Computed values

- isolated Co adatom on Cu(110) under 1.5% biaxial compressive strain: GGA-PBEsol (remark: not checked against measurements) hopping barrier in the direction with the second-lowest diffusion barrier 1.690 eV, surface exchange barrier 0.324 eV
- Ag adatom on Mo(100): GGA-PBEsol (remark: the same calculation in r2SCAN+rVV10 missed its lab check on barriers; a lower route may have been missed) hopping barrier in the direction with the second-lowest diffusion barrier 0.526 eV